Calculated properties

PBEsol gives a Sn_Sb center in zincblende GaSb (F-43m, no. 216) (in the q = -1 charge state) (remark: the host's gap nearly or wholly closes in this functional) an on-site force constant of Sn (in any direction) of 9.6 eV/Å².

PBEsol predicts that a Sn_Zn center in cubic ZnTe (charge-neutral defect, Sn relaxed from the lattice site to an interstitial-like position next to a vacancy) has an on-site force constant of Sn (softest direction) of 3.2 eV/Å², an on-site force constant of Sn (intermediate direction) of 6.8 eV/Å² and an on-site force constant of Sn (stiffest direction) of 6.8 eV/Å².